First-principles data

Task: estimate the ωB97X-D3(BJ) result for the transition state of the gas-phase protolysis RhF6 + CH3CH(CH3)OH → Rh(CH3CH(CH3)O)F5 + HF (doublet path) (remark: spin-contaminated).
Answer: Rh···F separation in the bond undergoing cleavage 2.20 angstrom, MBO(Rh–F) for the breaking bond 0.28, H···O separation in the bond undergoing cleavage 2.09 angstrom, MBO(H–O) for the breaking bond 0.00, incipient Rh–O bond distance 2.35 angstrom and Mayer bond order (MBO) of the Rh–O bond being formed 0.33